r²SCAN gives ordered Hf0.5Ti0.5CoCuAl (P-4m2, No. 115) a heat of formation of -0.4 eV atom⁻¹.